cubic Cr4InAgTe8 (#216); r2SCAN+rVV10; avg. Bader charge (Ag) 0.14 e; avg. Bader charge (In) 0.81 e; avg. Bader charge (Cr) 1.03 e; avg. Bader charge (Te) -0.63 e
CuNiSbSe3 (P212121); r2SCAN; avg. Bader charge (Cu) 0.43 e; avg. Bader charge (Ni) 0.38 e; avg. Bader charge (Sb) 0.88 e; avg. Bader charge (Se) -0.56 e
orthorhombic BiCaBaSbO6 (#16); r2SCAN; avg. Bader charge (Ba) 1.59 e; avg. Bader charge (Ca) 1.64 e; avg. Bader charge (Bi) 1.96 e; avg. Bader charge (Sb) 3.01 e; avg. Bader charge (O) -1.37 e
monoclinic C8H8Br2O (#4); r2SCAN+rVV10; avg. Bader charge (C) 0.05 e; avg. Bader charge (H) 0.12 e; avg. Bader charge (O) -1.21 e; avg. Bader charge (Br) -0.08 e
hexagonal In3Ag2IrY3 (#189); r2SCAN; avg. Bader charge (Y) 1.67 e; avg. Bader charge (Ir) -1.70 e; avg. Bader charge (Ag) -1.42 e; avg. Bader charge (In) -0.16 e
MnPtZn2 (Fm-3m); r2SCAN; avg. Bader charge (Mn) 0.75 e; avg. Bader charge (Pt) -1.30 e; avg. Bader charge (Zn) 0.28 e
trigonal Au2Hf4CN (#164); r2SCAN; avg. Bader charge (Hf) 1.79 e; avg. Bader charge (Au) -1.45 e; avg. Bader charge (C) -2.22 e; avg. Bader charge (N) -2.02 e
monoclinic NiSiSb (#14); r2SCAN; avg. Bader charge (Ni) -0.48 e; avg. Bader charge (Si) 0.36 e; avg. Bader charge (Sb) 0.12 e
monoclinic Sn2InBa2 (#12); r2SCAN; avg. Bader charge (Ba) 1.19 e; avg. Bader charge (In) -0.26 e; avg. Bader charge (Sn) -1.06 e
hexagonal Al2RuZr6 (#189); r2SCAN; avg. Bader charge (Zr) 0.87 e; avg. Bader charge (Ru) -2.28 e; avg. Bader charge (Al) -1.48 e
trigonal MnTlIO6 (#149); r2SCAN; avg. Bader charge (Tl) 0.90 e; avg. Bader charge (Mn) 1.98 e; avg. Bader charge (I) 3.56 e; avg. Bader charge (O) -1.07 e
monoclinic RhNi3Si4 (#6); r2SCAN; avg. Bader charge (Ni) -0.44 e; avg. Bader charge (Rh) -1.03 e; avg. Bader charge (Si) 0.59 e